Zr6Sc2Si (Immm) was studied in MS-B86bl (remark: doubtful: it includes the strain energy of another functional's geometry), where its energy of mixing from Sc8Si and Zr8Si in the I4/mmm structure equals 0.354 meV/atom.